Calculated properties

At the hybrid DFT (HSE06) level, the (10-10) surface of Sc2AlF9 [P-3m1] (ending in half a plane of F over AlF, from the bulk band edges) shows an ionization potential of 12.76 eV.

At the DFT (r2SCAN) level, the cubic Y12Ni6Sn (110) surface [Im-3, No. 204] (Sn termination above YNi) shows a work function Φ of 3.80 eV.

At the r2SCAN+rVV10 level, the monoclinic Na3HoCl6 (001) surface [P21/c, No. 14] (NaCl termination above Cl) shows an E_surf of 0.32 J/m2.

At the r2SCAN with HSE06 band edges level, Mg incorporated on the Bi sublattice (MgBi) in monoclinic Bi10O12(SeO4)3 [C2, No. 5] (site 4c at 0.24 0.5 0.82) (remark: further charges may be stable) shows a number of unpaired spins in charge state +2 of 1, a number of unpaired spins in charge state +1 of 0.00 and a number of unpaired spins in charge state -1 of 0.00.